Computed values

HISS run on Bi1 Ir1 Th1 [F-43m, No. 216], (110) surface plane, 4.8 Å film finished: VBM depth below vacuum = 3.71 eV